Computed values

A (001)-oriented surface of rock-salt hafnium carbide [Fm-3m] (d_slab = 9.3 Å) was studied in GGA-PBEsol, where its N(E) within ~0.2 eV of E_F equals 0.159 states/eV per atom.
A (010)-oriented surface of calcium zirconium sulfide (CaZrS3) [Pnma] (d_slab = 7.4 Å) was studied in GGA-PBEsol, where its VBM depth below vacuum equals 5.5 eV.
Within MACE-MPA-0 (machine-learned potential), ZrSiN2O [Cc] is found to have a volume per atom of 16 Å3/atom.
Within GGA-PBE, the (100) surface of Sr2HfTiO6 [I4/m] (11.3 Å film) is found to have a VBM depth below vacuum of 6.1 eV.
In the lab, NaCl (Fm-3m) shows an ionisation energy of 9 eV. A (001)-oriented surface of B1 sodium chloride (d_slab = 5.6 Å) was studied in GGA-PBEsol, where its VBM depth below vacuum equals 6.8 eV.
Within PW91, PtNiGeSi [Pmn21] is found to have a N(E) within ~0.2 eV of E_F of 0.290 states/eV per atom.
A (010)-oriented surface of ordered NiGe0.5Si0.5 [P21/m] (d_slab = 6.7 Å) was studied in PW91 (remark: doubtful: it includes the strain energy of another functional's geometry), where its surface formation energy equals 1.6 J/m².
As measured, Lu (hcp, P63/mmc) has a work function of 3.3 eV. A (0001)-oriented surface of hcp lutetium (d_slab = 21.9 Å) was studied in PBE+D3(BJ), where its workfunction equals 3.4 eV.